Calculated properties

HfO2 [Pca21], La on Hf's site next to Mg on Hf's site, charge 0, spin 1/2, about C1 symmetry, nucleus: Hf with 7 O at 2.02 to 2.25 Å, 4.59 Å from the atom with the most spin
functional: HSE06
remark: the electron may be partly the host's own
Voronoi spin population of the atom: 0.002 electrons
spin-up minus spin-down p occupation in the atom's PAW sphere: 0.001 electrons
d-projected spin magnetization within the atom's PAW sphere: 0.001 electrons

SiClI₂* dissociation to SiClI* and I* on NiSi(010) with mixed Ni/Si termination (indexed with b < a < c)
functional: harmonic transition-state theory on r2SCAN+rVV10//rev-vdW-DF2
remark: the same calculation in rev-vdW-DF2 missed its lab check on barriers; the barrier may be too low, as DFT didn't follow the whole path
log10 of the forward rate constant in s⁻¹ at 200 °C: 10.4
log10 of the forward rate constant in s⁻¹ at 300 °C: 10.8
log10 of the forward rate constant in s⁻¹ at 400 °C: 11.0
log10 of the backward rate constant in site⁻¹ s⁻¹ at 300 °C and unit coverages: 1.3